DFT results

Task: estimate the r2SCAN+U result for Am3Mn4YO12 (No. 6).
Answer: nearest-neighbour bond length d(Mn–O) 1.91 Å, nearest-neighbour bond length d(Y–O) 2.27 Å and nearest-neighbour bond length d(Am–O) 2.32 Å

Task: estimate the r2SCAN meta-GGA result for Nb$_{2}$Pd (#69).
Answer: σ$_{abs}$/V for a small spherical nanoparticle in water at λ = 400–700 nm 12 μm²/μm³ and σ$_{abs}$/V for a small spherical nanoparticle in water at λ = 700–1350 nm 3.2 μm²/μm³

Q: What does r2SCAN meta-GGA give for Y$_{3}$Ir$_{2}$PtSn$_{3}$ (#189)?
A: The wavelength of the reflectance dip is 490 nm and the reflectance at the dip minimum is 45 %.

Q: What does r2SCAN+rVV10 give for Tl$_{2}$HfCl$_{2}$F$_{4}$ (#12)?
A: The volume per atom is 21 A^3/atom.

Task: estimate the r2SCAN+rVV10 result for PdB$_{2}$S$_{4}$O$_{16}$ (#2).
Answer: energy separation ΔE to the next valence band 0.57 eV

Task: estimate the r2SCAN meta-GGA result for Sr2Ag3InGa4 (P-4m2).
Answer: CIELAB lightness L* 82, a* -1, colour coordinate b* 11 and C* (CIELAB color) 11

Task: estimate the HSE06 hybrid DFT result for pyrite-type CdS$_{2}$ (#205).
Answer: computed E$_{g}$ 2.2 eV

Task: estimate the r2SCAN+rVV10 result for InCr2Te4 (Fd-3m).
Answer: ω$_{p}$ 2.06 eV, RMS Fermi velocity 4.03 ×10⁵ m/s, electrical resistivity times electron MFP 49.8 ×10⁻¹⁶ Ω m² and degree of spin polarization of the current 32 %